an O vacancy near the interface of amorphous Al2O3 on amorphous InGa3Zn2O8, 4.9 Å into the amorphous InGa3Zn2O8 from interface 1
functional: HSE06
remark: one site in one model; a metastable level; the glass itself may hold the carrier; a lower structure may be missing; this method missed its lab check
(+2/+1) charge transition level above the VBM of amorphous InGa3Zn2O8: 2.71 eV